DFT results

bixbyite In₂O₃ in Ia3̄, Sb substitutional on In, S₆ site of the In sublattice, net charge +2, 1x10^20 defects per cm^3, ignoring scattering by free electrons and holes
functional: HSE06 (partly with r²SCAN force constants) + T-matrix and Boltzmann transport
remark: the same calculation in r2SCAN missed its lab check on dopants that give free carriers; the defect's scattering is probably a little low
lattice thermal conductivity at 300 K (with only the defect's force-constant change): 12.2 W/(m K)

zinc-blende SiC, Nb substitutional on Si, q = +1, no scattering by free electrons or holes
functional: HSE06 (partly with r²SCAN force constants) + T-matrix and Boltzmann transport
remark: the same calculation in r2SCAN missed its lab check on dopants that give free carriers; the defect's scattering is probably a little low; may not be converged in the phonon mesh; from a small supercell, whose images affect the defect strongly
lattice thermal conductivity at 300 K (1e17 defects/cm³): 537 W/(m K)
lattice thermal conductivity at 300 K (1e18 defects/cm³): 509 W/(m K)
lattice thermal conductivity at 300 K (1e19 defects/cm³): 400 W/(m K)
lattice thermal conductivity at 300 K (1e20 defects/cm³): 215 W/(m K)

cubic BAs in F4̄3m, O substitutional on As, defect charge +1, O in a relaxed off-site position, scattering by free carriers excluded, 1e20 defects per cm³
functional: PBEsol (partly with r²SCAN force constants) + T-matrix and Boltzmann transport
remark: the same calculation in r2SCAN missed its lab check on dopants that give free carriers; from a small supercell, whose images affect the defect strongly
lattice thermal conductivity at 300 K (with only the defect's mass change): 228 W/(m K)
lattice thermal conductivity at 300 K (with only the defect's force-constant change): 95.7 W/(m K)

w-AlN, Mo substitutional on Al, orientation-averaged, defect charge +1, spin moment 2 μ_B, neglecting scattering by free electrons and holes
functional: HSE06 (partly with r²SCAN force constants) + T-matrix and Boltzmann transport
remark: the same calculation in r2SCAN missed its lab check on dopants that give free carriers; the defect's scattering is probably a little low; leaves out scattering by the defect's spin or reorientation
lattice thermal conductivity at 300 K (1e17 defects/cm³): 338 W/(m K)
lattice thermal conductivity at 300 K (1e18 defects/cm³): 325 W/(m K)
lattice thermal conductivity at 300 K (1e19 defects/cm³): 261 W/(m K)
lattice thermal conductivity at 300 K (1e20 defects/cm³): 133 W/(m K)
lattice thermal conductivity at 300 K (1e21 defects/cm³): 40.9 W/(m K)

cubic AlP, S substitutional on P, +1 charge state, 1 × 10²⁰ defects per cm³, excluding phonon scattering by free carriers
functional: PBEsol (partly with r²SCAN force constants) + T-matrix and Boltzmann transport
remark: the same calculation in r2SCAN missed its lab check on dopants that give free carriers
lattice thermal conductivity at 300 K (with only the defect's mass change): 82.6 W/(m K)

MgO in Fm3̄m, As interstitial defect, +3 charge state, 1 × 10²⁰ defects per cm³, excluding phonon scattering by free carriers
functional: r²SCAN + T-matrix and Boltzmann transport
remark: this method missed its lab check on dopants that give free carriers; the defect's scattering is probably a little low
lattice thermal conductivity at 300 K (free paths limited by boundaries to 20 nm): 12.6 W/(m K)
lattice thermal conductivity at 300 K (free paths limited by boundaries to 100 nm): 17.4 W/(m K)
lattice thermal conductivity at 300 K (free paths limited by boundaries to 1000 nm): 22.4 W/(m K)

wurtzite ZnO in P6₃mc, Sn substitutional on Zn, q = +2, defect density 1×10²⁰ cm⁻³, without phonon-carrier scattering, orientational average
functional: HSE06 (partly with r²SCAN force constants) + T-matrix and Boltzmann transport
remark: the same calculation in r2SCAN missed its lab check on dopants that give free carriers; the defect's scattering is probably a little low; the change in the bonds probably reaches beyond the atoms calculated
lattice thermal conductivity at 300 K (with only the defect's force-constant change): 42.1 W/(m K)

alpha-Al₂O₃, Sc substitutional on Al, direction-averaged value for charge-neutral defects
functional: HSE06 (partly with r²SCAN force constants) + T-matrix and Boltzmann transport
remark: the same calculation in r2SCAN missed its lab check
lattice thermal conductivity at 300 K (1e17 defects/cm³): 37.3 W/(m K)
lattice thermal conductivity at 300 K (1e18 defects/cm³): 37.3 W/(m K)
lattice thermal conductivity at 300 K (1e19 defects/cm³): 36.8 W/(m K)
lattice thermal conductivity at 300 K (1e20 defects/cm³): 33.1 W/(m K)
lattice thermal conductivity at 300 K (1e21 defects/cm³): 22.3 W/(m K)

wurtzite GaN in P6₃mc, W substitutional on Ga, q = +3, defect density 1×10²⁰ cm⁻³, without phonon-carrier scattering, orientational average
functional: r²SCAN + T-matrix and Boltzmann transport
remark: this method missed its lab check on dopants that give free carriers
lattice thermal conductivity at 300 K (with only the defect's mass change): 115 W/(m K)

diamond cubic Si in Fd3̄m, Y substitutional, +1 charge state, Y displaced from the lattice site on relaxation, without phonon–carrier scattering
functional: r²SCAN + T-matrix and Boltzmann transport
remark: this method missed its lab check on dopants that give free carriers; rough, as it's largely extrapolated to long waves; rough, as its electronic state depends on the k-points; sensitive to a small gap between the defect's levels
lattice thermal conductivity at 300 K (1e21 defects/cm³): 17.9 W/(m K)

beta-Si₃N₄, O substitutional on N, isotropic average, 1 × 10²⁰ cm⁻³ defects of charge +1 at the N(2c) site on the C_3 axis, excluding scattering by free carriers
functional: PBEsol (partly with r²SCAN force constants) + T-matrix and Boltzmann transport
remark: the same calculation in r2SCAN missed its lab check on dopants that give free carriers; the defect's scattering is probably a little low; this method makes the pure crystal's conductivity far too high
lattice thermal conductivity at 300 K (with only the defect's force-constant change): 150 W/(m K)

monoclinic Ga₂O₃, Li substitutional on Ga, tetrahedrally coordinated Ga site, charge state -2, free-carrier scattering neglected, defect concentration 1 × 10²⁰ cm⁻³, directionally averaged
functional: PBEsol (partly with r²SCAN force constants) + T-matrix and Boltzmann transport
remark: the same calculation in r2SCAN missed its lab check on dopants that give free carriers; the defect's scattering is probably a little low; the change in the bonds probably reaches beyond the atoms calculated
lattice thermal conductivity at 300 K (free paths limited by boundaries to 20 nm): 5.18 W/(m K)
lattice thermal conductivity at 300 K (free paths limited by boundaries to 100 nm): 8.26 W/(m K)
lattice thermal conductivity at 300 K (free paths limited by boundaries to 1000 nm): 12.4 W/(m K)

BN in F4̄3m, Ge substitutional on B, +1 charge state, 1 × 10²⁰ defects per cm³, excluding phonon scattering by free carriers
functional: PBEsol (partly with r²SCAN force constants) + T-matrix and Boltzmann transport
remark: the same calculation in r2SCAN missed its lab check on dopants that give free carriers; the defect's scattering is probably a little low; from a small supercell, whose images affect the defect strongly
lattice thermal conductivity at 300 K (free paths limited by boundaries to 20 nm): 58.3 W/(m K)
lattice thermal conductivity at 300 K (free paths limited by boundaries to 100 nm): 142 W/(m K)
lattice thermal conductivity at 300 K (free paths limited by boundaries to 1000 nm): 239 W/(m K)

zinc-blende InP, Sb substitutional on P, neutral, defect concentration 1 × 10²⁰ cm⁻³
functional: PBEsol (partly with r²SCAN force constants) + T-matrix and Boltzmann transport
remark: the same calculation in r2SCAN missed its lab check
lattice thermal conductivity at 300 K (with only the defect's mass change): 28.1 W/(m K)
lattice thermal conductivity at 300 K (with only the defect's force-constant change): 35.1 W/(m K)

wurtzite InN, Mg substitutional on In, q = -1, defect density 1×10²⁰ cm⁻³, without phonon-carrier scattering, orientational average
functional: r²SCAN + T-matrix and Boltzmann transport
remark: this method missed its lab check on dopants that give free carriers
lattice thermal conductivity at 300 K (with only the defect's mass change): 70.8 W/(m K)

ZnInGaO₄ in R3m, Sc substitutional on Zn, ordered host, 1×10²⁰ defects per cm³ in charge state +1, excluding free-carrier scattering
functional: r²SCAN + T-matrix and Boltzmann transport
remark: this method missed its lab check on dopants that give free carriers; the defect's scattering is probably a little low; the real, disordered material conducts heat much less well
lattice thermal conductivity at 300 K (perpendicular to c): 25.9 W/(m K)
lattice thermal conductivity at 300 K (along c): 19.2 W/(m K)

zinc-blende GaAs in F-43m, B on As's site, charge -2, no free-carrier scattering, 1e20 defects/cm³
functional: PBEsol (partly with r²SCAN force constants) + T-matrix and Boltzmann transport
remark: the same calculation in r2SCAN missed its lab check on dopants that give free carriers; the defect's scattering is probably a little low
lattice thermal conductivity at 300 K (free paths limited by boundaries to 20 nm): 5.03 W/(m K)
lattice thermal conductivity at 300 K (free paths limited by boundaries to 100 nm): 10.3 W/(m K)
lattice thermal conductivity at 300 K (free paths limited by boundaries to 1000 nm): 19.2 W/(m K)

monoclinic HfO₂ in P2₁/c, Sn substitutional on Hf, neutral, 1e20 defects/cm³, axes a < b < c
functional: HSE06 (partly with r²SCAN force constants) + T-matrix and Boltzmann transport
remark: the same calculation in r2SCAN missed its lab check; the host's anharmonic force constants fit less well than usual
lattice thermal conductivity at 300 K (along a): 12.5 W/(m K)
lattice thermal conductivity at 300 K (along b): 13.4 W/(m K)
lattice thermal conductivity at 300 K (perpendicular to a and b): 10.8 W/(m K)

rutile SnO2 in P42/mnm, averaged over directions
functional: r²SCAN + Boltzmann transport (3- and 4-phonon scattering)
remark: not checked against measurements
lattice thermal conductivity at 300 K (isotopically pure): 49.7 W/(m K)

C in Fd3̄m, Si interstitial defect, 1 × 10²⁰ cm⁻³ defects in the -1 charge state, 1 unpaired electron each, excluding scattering by free carriers
functional: r²SCAN + T-matrix and Boltzmann transport
remark: this method missed its lab check on dopants that give free carriers; leaves out scattering by the defect's spin or reorientation
lattice thermal conductivity at 300 K (with only the defect's force-constant change, as if it had no mass): 652 W/(m K)

cubic InAs in F4̄3m, Ge substitutional on In, q = +1, no scattering by free electrons or holes
functional: r²SCAN + T-matrix and Boltzmann transport
remark: this method missed its lab check on dopants that give free carriers; the defect's scattering is probably a little low; the host's gap nearly or wholly closes in this functional
lattice thermal conductivity at 300 K (1e17 defects/cm³): 24.2 W/(m K)
lattice thermal conductivity at 300 K (1e18 defects/cm³): 24.1 W/(m K)
lattice thermal conductivity at 300 K (1e19 defects/cm³): 23.3 W/(m K)
lattice thermal conductivity at 300 K (1e20 defects/cm³): 18.9 W/(m K)
lattice thermal conductivity at 300 K (1e21 defects/cm³): 10.6 W/(m K)

zinc-blende Ge₀.₅Si₀.₅ in F4̄3m, Fe substitutional on Ge, ordered host, defect in charge state 0
functional: r²SCAN + T-matrix and Boltzmann transport
remark: this method missed its lab check; the real, disordered material conducts heat much less well
lattice thermal conductivity at 300 K (1e17 defects/cm³): 128 W/(m K)
lattice thermal conductivity at 300 K (1e18 defects/cm³): 127 W/(m K)
lattice thermal conductivity at 300 K (1e19 defects/cm³): 120 W/(m K)
lattice thermal conductivity at 300 K (1e20 defects/cm³): 84.6 W/(m K)
lattice thermal conductivity at 300 K (1e21 defects/cm³): 33.5 W/(m K)